Crystal, Space group, Case, Functional, Remark, Result
Y₃CdAlS₇ (yttrium cadmium aluminum sulfide), P6₃, +1.5% biaxial strain parallel to (0001), PW91, doubtful: it includes the strain energy of another functional's geometry, strain energy per atom -2.763 meV atom⁻¹
HgZn₄Se₄Te, Imm2, -, PBE+D3, -, electron effective mass 0.05 mₑ
BaHfTi₂O₇ (barium hafnium titanium oxide), Imma, -, HSE06, -, theoretical bandgap energy 4.1 eV
B2NP, R3m, -, PBE, -, bulk modulus 212 GPa
TaMo₃N₂ (tantalum molybdenum nitride), C2/m, -, PET-OMat-S (machine-learned potential), -, formation energy per atom -0.4 eV atom⁻¹
In6Se5S, -, "sheet, -1% uniaxial strain along a shortest lattice vector", r²SCAN, -, VBM depth below vacuum 6.3 eV
intermetallic HfZr₂Cr, Pmmm, -, MACE-MPA-0 (machine-learned potential), -, min. optical phonon freq. at Γ (imag. as negative) -33.75 1/cm
ordered GaP₀.₂₅As₀.₇₅, P3m1, external pressure of 1.5 GPa, PET-OMat-S (machine-learned potential), -, average volume per atom 23 Å³/atom
SnSi₄CGe₄, R3m, -, GFN1-xTB (tight binding), -, DOS near EF (about ±0.2 eV) 0.116 states/eV per atom
Cu₂ZrSb₂ (copper zirconium antimonide), P3̄m1, -, PET-OMAD-S (machine-learned potential), -, formation energy per atom -0.2 eV atom⁻¹
hafnium silicate (HfSiO₄), Ima2, +1% axial strain in the [100] direction, SevenNet-0 (machine-learned potential), -, strain energy per atom 0.539 meV atom⁻¹; tension-positive uniaxial stress 0.683 GPa
Sn₂GeSiO₈, Pmmm, -1% biaxial strain parallel to (100), r²SCAN, -, first-shell Si bond distance (max.) 1.905 Å; ε⊥ (normal to the (100) plane) 0.732 %